First-principles data

| formula | space group | system | theory | remark | substitution energy E_sub [eV] |
|---|---|---|---|---|---|
| Ga7N2P3As2 | P1, triclinic | O_N (site 2 of 2), site fraction 1/4 | r²SCAN | - | -1.8 |
| L12 TiPt3 | Pm-3m | Ru substituting for Ti, 1 in 8 | r²SCAN | doubtful | 3.8 |
| Ti2Ag | I4/mmm, tetragonal | Al_Ti, site fraction 1/18 | GGA-PBEsol | - | -0.5 |
| NbPtB | Cmcm, orthorhombic | Ga_B, site fraction 1/10 | HSE06 | - | 2.6 |
| CaV4O10 | Pm | Zr substituting for V (site 1 of 4), 1 in 8 | HSE06 | doubtful: it includes the strain energy of another functional's geometry | -1.3 |
| MoPt2Si3 | Pmc21 | Sn substituting for Si (next to 1 Mo, 5 Pt and 2 Si), 1 in 12 | MACE-MPA-0 (machine-learned potential) | - | 1.1 |
| Te4O9 | R-3, rhombohedral | I_Te (6-fold site), site fraction 1/8 | SevenNet-l3i5 (machine-learned potential) | doubtful: it includes the strain energy of another functional's geometry | 3.0 |
| Ni2Ag2Cu2Al9 | P3m1 | Mg substituting for Cu (site 2 of 2), 1 in 6 | HSE06 | - | 1.7 |